Simulation summary

Fe1 Ni6(10-11) slab (R-3), 12.3 Å thick layer | r2SCAN | E_vac − EF: 4.36 eV
LN-type ZnSnO₃ | GW (G0W0 from HSE06) | theoretical widest DOS gap near the Fermi level EF: 3.676 eV | theoretical E_LUMO − E_HOMO: 3.676 eV; vs observed: band gap 3.4 eV
Ba3 Bi1 Hf2 O9 (P-3), europium incorporated on the barium sublattice (EuBa) (site 2 of 2), sublattice concentration 1/9 | r2SCAN (remark: doubtful: the average over energy may be far from the value at the Fermi level itself, and can even change the other way) | mean density of states in a window of roughly ±0.4 eV centred on EF: 0.190 states/eV per atom
Al1 Ta3 (Pm-3n), niobium incorporated on the tantalum sublattice (NbTa), sublattice concentration 1/24 | HSE06 | ΔE_sub: -0.17 eV
Se6 Ti2 V1 (C2/m), two-dimensional structure, 1L | r2SCAN+D3(BJ) | magnetization M: 0.15 μB/atom
Br6 Ca2 Mn1, neutral vacancy on the calcium sublattice (VCa) in a sheet, supercell size: 27 atoms | HSE12s (remark: doubtful) | ionisation energy: 7.91 eV
Zr₂InN MAX phase | BEEF-vdW | mean density of states in a window of roughly ±0.4 eV centred on EF: 0.412 states/eV per atom
Se2 W1, two-dimensional structure | r2SCAN | electron affinity (EA): 3.68 eV
LiBaBiICl5 (P1) | PBEsol (remark: doubtful) | directionally averaged hole effective mass (harmonic mean): 1.976 m0
O2 Pb1(100) slab (Pnma), 8.1 Å thick layer | HSE06 | theoretical band-gap energy: 0.79 eV; vs observed: bulk O2 Pb1 (β, P42/mnm): optical gap 1.7 eV
Ba1 F1 Se2 Y1 (P4/mmm) | r2SCAN | cell parameter a: 5.588 Å | c lattice constant: 4.355 Å
MoPtPd, (110) film, about 11 Å thick (on the ordered crystal's own axes), with Au for the outermost Pd | HSE06 | theoretical band-gap energy: 0.00 eV
LaYAgZn (P4mm), neutral Y vacancy, 32-atom cell, from the pure elements | r2SCAN+SOC (remark: doubtful: it includes the strain energy of another functional's geometry) | formation energy: 2.16 eV
Re1 Te2(001) slab (Pa-3), 9.8 Å thick layer | PBEsol | theoretical band-gap energy: 0.00 eV
TaSn4S7Se3 (P3m1), neutral Se vacancy (site 2 of 3), 45-atom cell, from the pure elements | r2SCAN+D3(BJ) | formation energy: 1.56 eV
O5 Ta1 V1(100) slab (P4/n), 3.4 Å thick layer | PBEsol | nearest-neighbor distance averaged over all atoms: 1.738 Å | slab thickness between the outermost nuclei: 2.490 Å | minimum interatomic distance: 1.617 Å